* Ba$_2$AuO$_2$Br (space group R$\bar{3}$m), substitutional sulfur impurity at the bromine site, sublattice concentration 1/4: DFT (r2SCAN) substitutional energy 2.60 eV